Formula; System; Theory; Remark; Result
CH3N(CH3)CH2CH2NCH3_ads → CH3N(CH3)CH2CH2NCH2_ads + H_ads on aluminum-terminated NiAl(100); -; rev-vdW-DF2; "this method missed its lab check; the barrier may be too low, as DFT didn't follow the whole path"; energy barrier for the surface reaction from the adsorbed initial state 0.95 eV
*POF3 → *PF3 + *O over Rh(100); -; optB88-vdW//rev-vdW-DF2; the same calculation in rev-vdW-DF2 missed its lab check; "energy barrier for the surface reaction from the adsorbed initial state 0.14 eV; saddle-point energy with respect to the gaseous reactant -0.70 eV"
Ta(HF)(NH)* → Ta(NH)* + HF* on the N-terminated ε-TaN(10-11) surface; -; r2SCAN+rVV10//rev-vdW-DF2; "the same calculation in rev-vdW-DF2 missed its lab check; freeing the products takes more than this barrier; a reactant or product has no intact minimum; further bonds break past the saddle"; energy barrier for the surface reaction from the adsorbed initial state 0.18 eV
CH3CH2I* → CH2CH2I* + H* on Ru(0001) precovered with 9.8 O/nm²; in-plane cell area 1.02 nm²; RPBE//rev-vdW-DF2; the barrier may be too high, as the path starts above the reactants' lowest state; "energy barrier for the surface reaction from the adsorbed initial state 1.68 eV; ETS − E(separately adsorbed products) 0.51 eV"